DFT results

| crystal | symmetry | case | theory | remark | result |
|---|---|---|---|---|---|
| orthorhombic Mg2NBr | Pna21, no. 33 | - | PBE | - | E_f -0.94 eV atom⁻¹ |
| monoclinic NiSbO4 | P2/c, no. 13 | - | r2SCAN+U | the magnetic order is undecided | maximum magnetic moment on an individual atom 1.07 Bohr magnetons; net magnetization 0.00 T; magnetic energy difference ΔE = E_other − EFM (lowest-energy other order) 0.0 meV per magnetic atom |
| Mn3Fe3SiAs2 | P-62m | - | r2SCAN | - | volume per atom 12.6 Å^3/atom |
| tetragonal K3BN2 | I4/mmm, no. 139 | - | r2SCAN+rVV10 | - | volume per atom 19.3 Å^3/atom |
| triclinic KIOF4 | P1, no. 1 | - | r2SCAN | - | E_f -1.85 eV atom⁻¹ |
| tetragonal Cs3Cd8Sn | I-4m2, no. 119 | - | r2SCAN | - | mass density 5.71 g/cc; energy above the convex hull of competing phases 54 meV/atom; E_coh per atom 1.26 eV atom⁻¹; DOS at the Fermi level 0.72 per eV per atom |
| tetragonal LiBH4 | P42/nmc, no. 137 | - | r2SCAN | - | magnetic moment 0.00 Bohr magnetons per atom |
| monoclinic Rb2Nb3Tc3Te6 | Pm, no. 6 | - | r2SCAN | - | volume per atom 29.0 Å^3/atom |
| orthorhombic LaWN3 | Pna21, no. 33 | - | r2SCAN+rVV10 | - | mass density 9.44 g/cc; energy above the convex hull of competing phases 6 meV/atom; E_coh per atom 6.69 eV atom⁻¹ |
| orthorhombic KMnCl3 | Pnma, no. 62 | - | a study of an altermagnet's splitting in HSE06 (with r2SCAN+U's k-mesh correction) | - | average altermagnetic splitting ⟨ΔE⟩ from HSE06 0.006 eV |
| trigonal LiY2CuTe4 | P3m1, no. 156 | - | HSE06 | - | computed band gap 1.53 eV |
| NbBr4F | I4/m | start: HSE06 | G0W0 from HSE06 | - | min. Eg^dir (G0W0, HSE06 start) 3.31 eV; excess of the smallest direct quasiparticle bandgap over the fundamental one in one-shot GW from HSE06 0.08 eV |
| orthorhombic NaFe3O5 | Pnnm, no. 58 | - | r2SCAN+U | - | volume per atom 10.8 Å^3/atom |
| trigonal MoHg2P2S2 | P3m1, no. 156 | - | r2SCAN+rVV10 | - | volume per atom 20.9 Å^3/atom |
| rhombohedral LiInI4 | R3, no. 146 | - | PBE | - | mass density 3.18 g/cc; energy above the convex hull of competing phases -26 meV/atom; E_coh per atom 2.31 eV atom⁻¹ |
| tetragonal Sr2PbTiO6 | I4/m, no. 87 | - | r2SCANh | - | computed band gap 3.12 eV |
| rhombohedral CaMg3VO5 | R3m, no. 160 | - | r2SCAN | - | mass density 3.97 g/cc; energy above the convex hull of competing phases 57 meV/atom; E_coh per atom 5.43 eV atom⁻¹ |
| CdPoO3 | Pna21 | - | HSE06 | - | computed direct band gap 3.99 eV |
| rhombohedral NiTeI6 | R3, no. 146 | - | r2SCAN+rVV10 | - | maximum magnetic moment on an individual atom 1.43 Bohr magnetons; net magnetization 0.00 T; magnetic energy difference ΔE = E_other − EFM (lowest-energy other order) -1 meV per magnetic atom |
| monoclinic NiPdP4 | P21/c, no. 14 | - | r2SCAN | - | mass density 5.04 g/cc; energy above the convex hull of competing phases 74 meV/atom; E_coh per atom 4.11 eV atom⁻¹ |
| tetragonal AgFeBr4 | P-42c, no. 112 | - | r2SCAN+U | - | computed band gap 1.83 eV |
| triclinic NaPbGdCl6 | P-1, no. 2 | - | r2SCAN | - | maximum magnetic moment on an individual atom 6.95 Bohr magnetons; net magnetization 0.33 T; magnetic energy difference ΔE = E_other − EFM (lowest-energy other order) 0.0 meV per magnetic atom |
| orthorhombic BiF3 | - | - | r2SCAN | - | magnetic moment 0.00 Bohr magnetons per atom |
| orthorhombic K3Fe2O4 | Fddd, no. 70 | - | r2SCAN | - | computed band gap 0.55 eV |